amorphous In-Ga oxide (In:Ga = 2:1), O atom (bonded to 1 In and 2 Ga; 2.88 Å from the defect) at an O vacancy (charge +2; the missing O was bonded to 2 In and 1 Ga; nearest metals Ga at 2.0 Å, In at 2.3 Å, In at 2.5 Å, Ga at 2.7 Å and In at 3.0 Å) by LAK on r²SCAN geometries (remark: such values missed their lab check; a learned potential made the glass) => electric quadrupole coupling constant C_Q of the O-17 nucleus 4.27 MHz
amorphous 1:4:1 indium-gallium-zinc oxide, O atom (bonded to 3 Ga; 3.15 Å from the defect) at interstitial H (charge -1; as a hydroxyl; nearest metals Ga at 2.4 Å, Zn at 2.5 Å, Ga at 2.8 Å, In at 2.8 Å and Zn at 3.0 Å) by HSE06 on r²SCAN geometries (remark: such values missed their lab check; a learned potential made the glass; metals trap two of the electrons, and in HSE06 such forms are almost never as stable as charge +1) => electric quadrupole coupling constant C_Q of the O-17 nucleus 5.18 MHz
amorphous gallium-zinc oxide (1:1 Ga:Zn), O atom (bonded to 2 Ga and 1 Zn; to 2 Ga and 2 Zn without the defect; 2.19 Å from the defect) at an O vacancy (charge +2; the missing O was bonded to 2 Ga and 2 Zn; nearest metals Ga at 2.2 Å, Zn at 2.4 Å, Zn at 2.5 Å, Ga at 2.6 Å and Ga at 3.2 Å) by LAK on r²SCAN geometries (remark: such values missed their lab check; a learned potential made the glass) => electric quadrupole coupling constant C_Q of the O-17 nucleus 5.13 MHz
amorphous indium-gallium oxide (1:5 In:Ga), O atom (bonded to 1 In and 2 Ga; 3.93 Å from the defect) at interstitial H (charge -1; as a hydroxyl; nearest metals Ga at 2.4 Å, Ga at 2.5 Å, In at 2.6 Å, Ga at 3.0 Å and Ga at 3.1 Å) by LAK on r²SCAN geometries (remark: such values missed their lab check; a learned potential made the glass; metals trap two of the electrons, and in HSE06 such forms are almost never as stable as charge +1) => electric quadrupole coupling constant C_Q of the O-17 nucleus 4.13 MHz
amorphous Ga-Zn oxide (Ga:Zn = 5:1), O atom (bonded to 2 Ga and 1 Zn; 3.63 Å from the defect) at interstitial H (charge +1; as a hydroxyl; nearest metals Ga at 2.3 Å, Zn at 2.4 Å, Zn at 2.8 Å, Ga at 3.0 Å and Ga at 3.3 Å) by LAK on r²SCAN geometries (remark: such values missed their lab check; a learned potential made the glass) => electric quadrupole coupling constant C_Q of the O-17 nucleus 4.88 MHz
amorphous indium-gallium oxide (1:2 In:Ga), O atom (bonded to 3 In at 2.08 to 2.15 Å), defect-free, quenched sample 3 by r2SCAN (remark: such values missed their lab check; a learned potential made the glass) => electric quadrupole coupling constant C_Q of the O-17 nucleus 5.01 MHz, η_Q 0.28
amorphous gallium-zinc oxide (1:2 Ga:Zn), O atom (bonded to 1 Ga and 3 Zn; 2.99 Å from the defect) at an O vacancy holding two H (charge +2; as one H on metal and a hydroxyl; the missing O was bonded to 1 Ga and 3 Zn; nearest metals Zn at 1.7 Å, Zn at 2.0 Å, Zn at 2.9 Å, Ga at 3.0 Å and Zn at 3.1 Å) by LAK on r²SCAN geometries (remark: such values missed their lab check; a learned potential made the glass; includes a lasting rearrangement of the glass; the sign means little, as η is near 1) => electric quadrupole coupling constant C_Q of the O-17 nucleus 3.33 MHz
amorphous 5:1:6 indium-gallium-zinc oxide, O atom (bonded to 2 In and 2 Zn; to 1 In and 2 Zn without the defect; 3.12 Å from the defect) at an O vacancy with one H 2.7 Å away (charge -1; as H on metal; the missing O was bonded to 1 In, 1 Ga and 1 Zn; the metals nearest to the vacant site are Ga at 1.6 Å, Zn at 1.7 Å, In at 2.3 Å, Zn at 3.2 Å and Zn at 3.7 Å) by LAK on r²SCAN geometries (remark: such values missed their lab check; a learned potential made the glass; it may ionize in a larger cell; metals trap two of the electrons, and in HSE06 such forms are almost never as stable as charge +1) => electric quadrupole coupling constant C_Q of the O-17 nucleus 2.70 MHz